CdCl2 (R-3m, no. 166), two-dimensional (2D) nanosheet, 3-layer-thick film | rev-vdW-DF2 (remark: doubtful) | orientationally averaged effective hole mass (harmonic average) 4.486 mₑ